{"formula": "amorphous SiSbSeS (atomic ratio Si:Sb:Se:S = 7:12:70.5:10.5)", "xc": "a learned potential", "remark": "the network and its density may be an artifact of the potential", "average coordination number Z": 2.269}